1. Ga6AsP2Sb3 (P31m): DFT-r2SCAN (remark: doubtful: it includes the strain energy of another functional's geometry) energy of mixing from Ga2AsSb and Ga2PSb in the P3m1 structure -1.397 meV/atom